First-principles data

r2SCAN on r2SCAN+rVV10 geometries predicts that a C atom (in a molecule with no bond to the surface; bonded to 3 H and Si; one of 3 alike) of intact adsorbed SiMe3(OEt) on Si(100)-(2×1), with one OH and one H on each dimer, and every OH on the same side of the row (coverage 0.85 per nm²) (remark: the surface is metastable, as it has a lower form) has a Q_Bader of C (ground state) of -0.73 e, a Bader charge on C in the core-hole state, including the charge of the hole of -1.38 e, a number of electrons gained by the adsorbate on core-hole formation from Bader analysis, which overestimates the charge transfer of 0.05 and an initial-state C 1s CLS range over like atoms (max − min) of 0.39 eV. r2SCAN ΔSCF on r2SCAN+rVV10 geometries gives an O atom (bonded to C; O-C 1.14 Å; one of 2 alike) of intact adsorbed dicobalt hexacarbonyl tert-butylacetylene on adsorbate-free β-Si3N4(0001) (areal coverage of 0.67 per square nanometer) (remark: not checked against measurements; the surface is metastable, as it has a lower form; partly dissociated, with a bond stretched by over 18%; at best metastable, as a reacted form is lower; a bond of the surface opens) an initial-state part of the O 1s shift (relative to O bonded to C in gaseous CCTBA) of 0.59 eV. HSE06 gives a C-on-Zn substitution (C_Zn) in ZnTe (neutral charge state) (remark: from a small supercell, whose images affect the defect strongly) an isotropic on-site force constant of C of 6.5 eV/Å². transition-state theory on r2SCAN+rVV10 predicts that the reaction Ge-Ge + HCl → Ge-Cl + H-Ge of one molecule with one Ge-Ge bond in GeSe glass (single Ge–Ge bond (2.58 Å) chosen for a low TS energy, attacked Ge with 3 Se and 1 Ge neighbours, leaving Ge with 1 Se and 2 Ge neighbours at angles of 93° and 97° to the bond) (remark: not checked against measurements; a learned potential made the glass; may be several orders of magnitude too high; the attacked bond doesn't fully break; no tunnelling or back reaction) has a log10 of the rate constant in s⁻¹ from the pre-reaction complex at 25 °C of 4.7 and a log10(r/s⁻¹) for the per-bond rate r at 25 °C and an equilibrium gas pressure of 1 bar of -8.4. HSE06-D3//r2SCAN+rVV10 gives acetic acid adsorbed on hydroxylated tetragonal SrTiO3(001), SrO-ended, with 3.3 OH that bridge two Sr and 3.3 lattice OH per nm² (coverage 0.83 per nm², reacted: split into C2H3O2 (on Sr) and H (on O), 1 O-H bond opened) (remark: not checked against measurements; the real surface's reconstruction is left out; the surface is metastable, as it has a lower form; other products may be lower) an energy change on reactive adsorption of the gas-phase molecule (negative if exothermic) of -2.08 eV. LAK on r2SCAN geometries gives an O atom (bonded to 1 In, 2 Ga and 1 Zn; 2.43 Å from the defect) at an O vacancy holding two H (charge 0; as two H on metals; the missing O was bonded to 1 In, 1 Ga and 1 Zn; nearest metals Ga at 1.7 Å, Zn at 2.1 Å, In at 2.3 Å, Ga at 3.3 Å and Ga at 3.7 Å) in non-crystalline In–Ga–Zn oxide with [In]:[Ga]:[Zn] = 1:4:1 (remark: such values missed their lab check; a learned potential made the glass) a ¹⁷O quadrupolar coupling constant C_Q of 3.55 MHz. ωB97M-V/SMD//B3LYP-D4 gives the oxidation of the Si–Ge bond in the SiGe cluster model Si(GeH3)3-GeH3 by ClO⁻ in water (3 extra explicit waters, c(etchant) = 1 mol/L, oxidation in one step) (remark: this method missed its lab check) a ΔG_RC relative to isolated reactants (T = 25 °C) of 26.1 kJ mol⁻¹, a Gibbs energy of the transition state relative to the separated reactants (Si-O forms, Ge-O forms, Si-Ge breaks and O-Cl breaks, 25 °C) of 74.8 kJ/mol and a G(product complex) − G(separated reactants) at 25 °C of -355.0 kJ mol⁻¹. LC-ωPBE-D3(BJ)/SMD//B3LYP-D4 gives the Si-N cleavage reaction in silicon nitride wet etching by aqueous H2F3⁻ (model cluster Si(NHSiH3)F2-NHSiH3) (1 M etchant, 3 more waters treated explicitly, associative channel) (remark: this method missed its lab check; no saddle was found, so a constrained structure stands in for it) a Gibbs energy at 25 °C of the fifth transition state, in which the silicon–nitrogen bond breaks, measured from the separate reactants of -20.3 kJ mol⁻¹. DD-r2SCAN predicts that a Ti-on-La substitution (Ti_La) in hexagonal La2O3 (space group P-3m1) (total spin moment of 0 μB in the +1 charge state and 1 μB in the 0 charge state) (remark: the host also self-traps holes; such values missed their lab check) has an emission linewidth at 0 K for hole capture by the 0 charge state of 0.58 eV. HSE06 on r2SCAN geometries gives an O atom (neighbours Ga at 1.85 Å (which has 4 O), Ga at 1.92 Å (4 O), In at 2.11 Å (5 O); 2.26 Å from the defect) at an O vacancy (charge +2; the missing O was bonded to 1 In and 2 Ga; nearest metals Ga at 2.0 Å, Ga at 2.3 Å, In at 2.5 Å, Ga at 2.9 Å and Ga at 3.1 Å) in amorphous ternary oxide containing indium and gallium in a mole ratio of 1 to 2 (remark: such values missed their lab check; a learned potential made the glass) a ¹⁷O quadrupolar coupling constant C_Q of 5.47 MHz and a η (EFG) of 0.52. r2SCAN gives the vacancy–Si complex (V_In–Si_In) in CuAu-I ordered GaInAs2 (In and Ga in alternate (001) planes (the real alloy is mostly random), charge -2, atom: As with 2 Ga at 2.45 Å and 1 In at 2.61 Å, 2.2 Å from the defect) a QTAIM atomic charge of As in the ground state of -0.54 e and a change in As Bader charge relative to the perfect crystal of 0.15 e. rev-vdW-DF2 predicts that CH3 loss from SiH(CH3)3* to give SiH(CH3)2* and CH3* on Ru(0001) with a pre-existing adlayer of 5.9 CH3 per nm² (supercell area of 1.02 nm²) (remark: this method missed its lab check on clean surfaces' barriers; only an estimate, as no saddle converged; the clean surface's value is doubtful) has a ΔE_a,app (covered − clean), with gas-phase reference states of -0.19 eV. RPBE predicts that a single Mg atom adsorbed at a close-packed step of Ni(100) (remark: the same calculation in r2SCAN+rVV10 missed its lab check on metal adatoms) has an adsorption energy at the step foot, relative to the free atom (negative = bound) of -2.402 eV. HSE06 on r2SCAN geometries gives an La atom inserted into amorphous In2O3 (midgap Fermi level) (remark: not checked against measurements; a learned potential made the glass) an equilibrium charge state of 3 e. HSE06 on r2SCAN geometries gives an O atom (bonded to 3 In and 1 Zn at 2.09 to 2.47 Å) in amorphous In-Zn oxide (In:Zn = 2:1) (defect-free, quenched sample 3) (remark: such values missed their lab check; a learned potential made the glass) a ¹⁷O quadrupolar coupling constant C_Q of 2.15 MHz. r2SCAN gives a Nb-on-Al substitution (Nb_Al) in AlGa3P4 (space group P-43m) (chemically ordered alloy) a nearest-neighbour Nb–P distance, charge state +1 of 2.44 Å, an off-centre displacement of the Nb atom at charge +1 of 0.02 Å, a nearest-neighbour Nb–P distance, charge state 0 of 2.46 Å and an off-centre displacement of the Nb atom at charge 0 of 0.01 Å. r2SCAN predicts that W in place of Si at the coincidence-lattice heterointerface of C54 TiSi2(001) and body-centred cubic Ta(110) (interface of 6:15 surface cells with one solute atom in each 1.18 nm², lattices rotated 10.7° relative to each other, Ta strain components 1.6% and 0.2%, shortest cell edge a and longest c) (remark: not checked against measurements; an idealized interface, with no sites tried inside the Ta; the conductor would break within itself first) has an E_seg^FS, substitutional solute from bulk TiSi2 to the TiSi2 fracture surface (negative = bound) of -1.95 eV. PBEsol on r2SCAN geometries predicts that Ti impurity in Al2Au (space group Fm-3m) (chemical potentials bounded by the elemental phases or spontaneous vacancy formation, competing compounds not considered) (remark: the same calculation in r2SCAN missed its lab check) has an activation energy for Al-vacancy-mediated diffusion at equilibrium under Au-rich conditions, referenced to the most stable site of 2.25 eV and an Al-rich equilibrium activation enthalpy of diffusion via V_Al, with its most stable site as the zero of energy of 2.93 eV. r2SCAN predicts that a Zn atom (bonded to 4 O; 3.54 Å from the defect) at an O vacancy (charge +2; the missing O was bonded to 2 In and 2 Zn; nearest metals In at 2.4 Å, In at 2.5 Å, Zn at 2.6 Å, Zn at 2.6 Å and Zn at 3.4 Å) in amorphous ternary oxide containing indium and zinc in a mole ratio of 1 to 5 (remark: such values missed their lab check; a learned potential made the glass) has a ⁶⁷Zn C_Q of -16.2 MHz and a η (EFG) of 0.44. rev-vdW-DF2 gives the reaction 4 [Al(N(CH3)2)3]2(g) + TaBr5(g) → Al3Ta(s) + 5 Al(N(CH3)2)2Br(g) + 7 HN(CH3)2(g) + 7 CH3NCH2(g) (remark: this method missed its lab check, putting depositions too far uphill) an electronic energy of reaction of 16.42 eV, a Gibbs reaction energy at 200 °C, all gases at 1 bar each of 3.61 eV, a Gibbs reaction energy at 300 °C, all gases at 1 bar each of 1.14 eV and a Gibbs reaction energy at 400 °C, all gases at 1 bar each of -1.32 eV. HSE06 predicts that the Si–F complex (Si_Hf–F_O) in ZrHfO4 (space group Pc) (polar orthorhombic phase, Hf and Zr in alternate (001) planes, charge 0, spin 1/2, on the O site with 2 Hf and 1 Zr at a mean 2.11 Å, about C1 symmetry, nucleus: F with 1 Hf at 2.07 Å and 1 Zr at 2.19 Å, part of the defect, 2.64 Å from the atom with the most spin) (remark: this charge is never the stable one) has a net spin within the atom's Voronoi cell of 0.039 electrons, a net s-electron spin within the atom's projector augmented-wave sphere of 0.002 electrons and a spin-up minus spin-down p occupation in the atom's PAW sphere of 0.011 electrons. ωB97M-V//ωB97X-D3(BJ) predicts that gaseous Ru(CO)2(NCMe) (name: (acetonitrile)dicarbonylruthenium) (remark: not checked against measurements) has an adiabatic IP (cation undergoes rearrangement) of 6.29 eV. r2SCAN+rVV10 predicts that the reaction O-H* + O-In(OH)2* → (O)2In(OH)* + H2O (condensation; following O-H* + InMe3 → O-InMe2* + CH4 and then O-InMe2* + H2O → O-InMe(OH)* + CH4 and then O-InMe(OH)* + H2O → O-In(OH)2* + CH4; the grafted In is bonded to one O and one OH of the surface) on a-SiO2 at a surface coverage of 4.1 OH/nm² (cell area 1.45 nm²) (remark: one patch of a glass that a learned potential made) has a saddle-point distance R(H···O) of the bond formed in the reaction of 1.20 Å, a TS bond length of the scissile O-H bond of 1.22 Å, a TS bond length of the scissile In-O bond of 2.14 Å and a lower bound on the imaginary frequency of the transition state of 780 cm^-1. harmonic transition-state theory on optB88-vdW//rev-vdW-DF2 gives the reaction Ru(acac)2* → Ru(acac)* + acac* on Al/Ru-terminated RuAl(110) (acac: acetylacetonate) (remark: the same calculation in rev-vdW-DF2 missed its lab check on barriers; a much lower path may exist; DFT didn't follow the whole path) a log10 of the forward rate constant in s⁻¹ at 200 °C of -3.7, a log10 of the forward rate constant in s⁻¹ at 300 °C of -0.7, a log10 of the forward rate constant in s⁻¹ at 400 °C of 1.4 and a log10 k_b (s⁻¹ per site, unit coverages) at 300 °C of -3.5. HSE06-D3(BJ)//r2SCAN+rVV10 with a ωB97M-V cluster correction predicts that the etch step (*Si)SiCl3 + Cl(g) → *Si• + SiCl4(g) (Cl• breaking the last Si-Si back bond; once the site has reacted with 2 Cl2) on Si0.5Ge0.5(100)-(2×1), with one Cl on each dimer atom (at a site where one Si atom starts bonded to Cl at 2.05, Cl at 2.06, Cl at 2.06, Si at 2.46 Å, 1.22 nm² cell) (remark: r2SCAN+rVV10 missed its lab check on barriers; includes the strain of a crowded layer; one random arrangement of the alloy; semilocal DFT tends to lower or remove radicals' barriers) has a forward activation barrier starting from the adsorbed reactant of 0.66 eV. LAK on r2SCAN+rVV10 geometries predicts that F-doped 2H-MoS2 (P63/mmc, 6.25% of S sites substituted, 2.3×10²¹ cm⁻³) (bulk layered crystal, periodic neutral dopants, undoped r2SCAN+rVV10 lattice, site symmetry m, no SOC) (remark: not checked against measurements; another form is close in energy, and other methods may prefer it) has a theoretical mean energy of the in-gap dopant band (majority spin, VBM = 0) of 0.13 eV, a theoretical E_min − E_VBM for the majority-spin impurity band in the gap of 0.00 eV, a theoretical top of the majority-spin in-gap impurity band relative to the VBM of 0.30 eV, an in-gap impurity band filling (majority spin) of 100 %, a dopant (F) contribution to the spin-majority defect band in the gap of 6 % and a percentage of the dopant-induced majority-spin band in the gap residing on the atoms next to fluorine of 75 %. RPBE//rev-vdW-DF2 predicts that CH2CCH2* → CH2CCH* + H* on the Mo/Si-terminated (110) surface of tetragonal MoSi2 (remark: not checked against measurements) has a reaction energy relative to isolated adsorbed species, without coadsorbate interactions of 0.19 eV. HSE06 gives interstitial O near the interface of amorphous Al2O3 on amorphous SiO2 (0.5 Å into the amorphous Al2O3 from interface 2, bonded to 1 O + 1 Si at charge +1, bonded to 1 Al + 1 Si at charge -2, Fermi level at the VBM of amorphous Al2O3, against O2 molecules) (remark: one site in one model; not converged with the cell's size; not checked against measurements) an E_form(q = +1) of 0.13 eV. r2SCAN+rVV10 predicts that the band of the symmetric N-C stretch of CH3 bonded to N (one mode per cell) at the reacting site after the step SiMe3(NMe2) → SiMe3* + NMe2* on pristine MgO(100) (1.4 nm² surface cell) (remark: not checked against measurements; the product may have lower forms) has an out-of-plane IR intensity per cell of 7.6 km/mol. HISS predicts that the Ge_2O≡Ge• dangling bond with added NH2, near the Al2O3/Ge(001) interface (top interface Al2O3/Ge(001), no. 1, 0.8 Å on the Ge side) (remark: one site in one model; the site was built around H, so may be tight; a lower structure may be missing; the passivant also bonds to other atoms; not checked against measurements) has a NH2 binding energy (positive = bound) vs. the free radical, charge state 0 before and after of 3.61 eV, a binding energy of NH2 (positive for bound) referenced to the free NH2 radical, E_F at the valence-band maximum of Ge of 3.61 eV, a binding energy (positive if bound) relative to a free NH2 radical, Fermi level at mid-gap of Ge of 3.45 eV and a binding energy relative to an isolated NH2 radical (positive if bound), E_F at the Ge conduction-band minimum of 2.98 eV. LDA predicts that (Ca, Sn)-codoped w-AlN with Ca on 25% and Sn on 25% of cation sites (0 GPa, Al24Ca12Sn12N48 quasirandom supercell, single configuration, one polar domain) (remark: not checked against measurements; the gap is narrow, which makes responses unsure) has a stress-form piezoelectric constant (e33) of 1.73 C/m², a stress-form piezoelectric constant (e31) of -0.66 C/m², a stress-form piezoelectric constant (e15) of -0.42 C/m² and an effective piezoelectric stress coefficient e31,f of a clamped film of -1.50 C/m². r2SCAN+rVV10 predicts that a shorted parallel-plate capacitor made of (0001)-oriented WZ Al0.67Sc0.33N and (111)-oriented, titanium-terminated TiN electrodes (8 cation planes thick, ordered alloy with zigzag chains of the rarer cation, rock-salt TiN strained to fit the film, single domain, with In in place of all the outermost cations at its top interface, polarized toward the top interface, at the interface that the polarization points away from) (remark: not checked against measurements; the electrode is strained by up to 5.6%; an interface reacted) has a d_int (last cation plane of the film to first plane of the electrode) of 2.46 Å, an electrode rumpling (first atomic layer) of 0.08 Å, an areal charge density σ of the nearer electrode half from Bader analysis of 5.83 e/nm², an average net charge on the film's outermost nitrogen atoms from Bader analysis of -2.18 e and a max. height of film N above the film's terminating cation layer of 0.85 Å.